Simulation summary

WSe2, sheet / rev-vdW-DF2 / energy of formation -0.48 eV/atom
Cu2ZnSnSe2S2 in C2, #5, 1 + 1 superlattice / PW91 / theoretical band gap 0.00 eV